First-principles data

* Pt (001)/SnO2 (110) (rutile structure) stack: r2SCAN+rVV10 (remark: this method failed a lab check: a work of adhesion's change between two substrates) work of separation 1.70 J/m^2, min(W_sep, 2γ_metal) 1.70 J/m^2, contact angle (CA) 109 degrees